Computed values

Within DFT (r2SCAN), rock-salt gallium(III) nitride (+1.5% (110) biaxial strain, out-of-plane dimension fixed) is found to have an elastic strain energy of 7.855 meV atom⁻¹ and a mean in-plane stress (negative in compression) of 8.652 GPa.
Within DFT-PBEsol, rhombohedral Ga₃Al₂P₄Sb (space group R3m) (biaxially strained by -1.5% in the (11-20) plane) is found to have an elastic strain energy of 4.529 meV atom⁻¹ and a mean in-plane stress (negative in compression) of -2.232 GPa.
Within MACE-MPA-0+D3(BJ) (machine-learned potential), orthorhombic K₄Li₂AlGaP₄ (space group I222) (biaxially strained by -1.5% in the (001) plane) is found to have an elastic strain energy of 2.427 meV atom⁻¹ and a mean in-plane stress (negative in compression) of -1.201 GPa.
monoclinic lithium lanthanum niobium oxide LiLa₂NbO₆ (space group P2₁/c) (-0.5% strain applied along the [001] axis) was studied in DFT-PBEsol, where its elastic strain energy equals 0.164 meV atom⁻¹ and its σ (uniaxial, tension positive) equals -0.722 GPa.
trigonal In₃AlP₂Sb₂ (space group P3m1) (biaxially strained by -0.5% in the (10-10) plane) was studied in LAK, where its elastic strain energy equals 0.398 meV atom⁻¹ and its mean in-plane stress (negative in compression) equals -0.486 GPa.
Within WC, Cd3In (space group Pm-3m) (+1.6% biaxial strain in the (001) plane) (remark: doubtful) is found to have an elastic strain energy of 3.345 meV atom⁻¹.
Al3B4P5As2 (space group Imm2) (-0.75% biaxial strain in the (010) plane) was studied in PET-OMAD-S+D3(BJ) (machine-learned potential), where its elastic strain energy equals 1.444 meV atom⁻¹ and its mean in-plane stress (negative in compression) equals -2.023 GPa.
Within DFT (r2SCAN), rhombohedral Ru-Pt-Al compound Ru₃PtAl₄ (space group R-3m) (biaxially strained by +1.5% in the (0001) plane) (remark: doubtful) is found to have an elastic strain energy of 7.867 meV atom⁻¹.